Computed values

Within HSE06, Ru at an interstitial site (Ru_i) in α-Al2O3 (space group #167) (charge +3, spin 1/2, about C1 symmetry, nucleus: Al with 6 O at 1.85 to 1.99 Å, 3.37 Å from the atom with the most spin, the lower in isotropic coupling's size of 2 such) (remark: the isotropic part lacks core polarization) is found to have a ²⁷Al principal hyperfine constant A_ii (smallest in magnitude) of 6.59 MHz, a ²⁷Al principal hyperfine constant A_ii (middle in magnitude) of 6.79 MHz and a largest-magnitude principal value of the ²⁷Al hyperfine tensor of 10.4 MHz. Within HSE06, substitutional Cr on the Al site (Cr_Al) in AlN (charge 0, spin 3/2, about Cs symmetry, nucleus: Al with 4 N at 1.85 to 1.90 Å, 3.15 Å from the atom with the most spin, mean of 2 alike) (remark: the isotropic part lacks core polarization) is found to have a ²⁷Al principal hyperfine constant A_ii (smallest in magnitude) of 3.88 MHz, a ²⁷Al principal hyperfine constant A_ii (middle in magnitude) of 4.65 MHz and a largest-magnitude principal value of the ²⁷Al hyperfine tensor of 5.92 MHz.